Li4ZrTiSi2O10 (space group P4mm) by DFT-PBE (remark: doubtful: it includes the strain energy of another functional's geometry) → alloy formation enthalpy from the P4/nmm parent compounds Li2TiSiO5 and Li2ZrSiO5 7.485 meV/atom